Calculated properties

| Crystal | Method | Remark | Thermochemical threshold Eth(0 K) [eV] |
|---|---|---|---|
| H-loss channel forming TaH2⁻ in DEA to gaseous TaH3 | B2GP-PLYP-D3(BJ)//ωB97X-D3(BJ) | not checked against measurements; a ground state's spin is unsure; spin-contaminated | 2.34 |